Simulation summary

GaFeGe in Fddd by DFT-r2SCAN -> Fermi-level DOS projected onto Fe 3d orbitals (per eV per Fe atom) 0.84, Fermi-level DOS projected onto Ga 4s orbitals (per eV per Ga atom) 0.063, Fermi-level DOS projected onto Ga 4p orbitals (per eV per Ga atom) 0.19, Fermi-level DOS projected onto Ge 4s orbitals (per eV per Ge atom) 0.051, Fermi-level DOS projected onto Ge 4p orbitals (per eV per Ge atom) 0.23
Sn₂TaTi₅ in P-4m2 by DFT-r2SCAN -> Fermi-level DOS projected onto Ti 3d orbitals (per eV per Ti atom) 1.17, Fermi-level DOS projected onto Ta 5d orbitals (per eV per Ta atom) 0.85, Fermi-level DOS projected onto Sn 5s orbitals (per eV per Sn atom) 0.015, Fermi-level DOS projected onto Sn 5p orbitals (per eV per Sn atom) 0.22